First-principles data

TiSnTaSe6 (P3m1) | rVV10 | heat of formation: -0.66 eV per atom
CrPt2Cd (P4/mmm), -1.2% [110] uniaxial strain | hybrid DFT (HSE06) (remark: doubtful: the run may have ended in a false, metastable or unconverged electronic or spin state) | near-Fermi-level density of states (DOS, window half-width ≈ 0.4 eV): 0.489 states/eV per atom | largest single-site spin moment (m_max): 3.296 Bohr magnetons